DFT results

crystal, symmetry, method, remark, energy of mixing from Ag8Ge and Ag8Si in the I4/mmm structure [meV/atom]
Ag16SiGe, C2/m, HSE12s, doubtful: it includes the strain energy of another functional's geometry, 0.363